Simulation summary

| Crystal | Symmetry | Case | Theory | Remark | Formation energy [eV] |
|---|---|---|---|---|---|
| La2PtAl3 | R-3m | neutral N interstitial, 24-atom cell, from the pure elements | LDA | doubtful: it includes the strain energy of another functional's geometry | -1.53 |